formula; functional; GB resistance-area product (RA) [fΩ m²]
Σ9(114) GB in Cu; LDA (CP2K, on a learned potential's structure, transmission mesh ang: 130); 0.113
(100) twist grain boundary (Σ5) of copper with a substitutional oxygen impurity on the tightest site; LDA (CP2K, on a learned potential's structure, mesh ang: 28, transmission mesh ang: 130); 0.484
a Σ19(331) grain boundary in Ir with N in hole 1; LDA (CP2K, on a learned potential's structure); 0.755
Σ5(310) Co grain boundary with P at interstitial site 2 and N at the loose substitutional site; r2SCAN (our DFT code, mesh ang: 32, transmission mesh ang: 130); 1.310
Ir Σ3(112) GB with interstitial F at site 1; r2SCAN (our DFT code, on a learned potential's structure, mesh ang: 28, transmission mesh ang: 130); 0.78
C-doped Rh Σ13(320) GB (C_Rh at the tight site); r2SCAN (CP2K, on a learned potential's structure, mesh ang: 28, transmission mesh ang: 130); 0.387
(10-12) GB in Ru with C inserted in interstice 1; r2SCAN (CP2K, on a learned potential's structure, mesh ang: 28, transmission mesh ang: 130); 0.672
Σ13(510) GB of Cu (V_Cu at the loosely packed site, S_Cu at the tightly packed site); LDA (CP2K, on a learned potential's structure, grid ry: 600, mesh ang: 28, transmission mesh ang: 130); 0.482